First-principles data

| Compound | Case | Method | Remark | Log10 of the zero-point-corrected reverse rate per second (at 125 °C) | Log10 of the zero-point-corrected reverse rate per second (at 400 °C) |
|---|---|---|---|---|---|
| near-interface N dangling bond back-bonded to two Si for Si3N4 on polar Al0.25Ga0.75N faces | 3.3 Å into the amorphous Si3N4 from interface 1, the metal face, (0001), of Al0.25Ga0.75N against Si3N4, total charge 0, reaction: N• + H2 → N-H + H | r2SCAN + transition-state theory with a kT/h prefactor | one path at one site in one model; not checked against measurements | 5.3 | 8.6 |
| Si dangling bond with two C back-bonds and one N back-bond near the nitridated SiO2/4H-SiC(11-20) interface | 0.6 Å into the 4H-SiC from interface 1, total charge 0, reaction: Si• + HCl → Si-Cl + H | HSE06 + transition-state theory with a kT/h prefactor | one path at one site in one model; the products have a lower arrangement; not checked against measurements | 6.3 | 9.3 |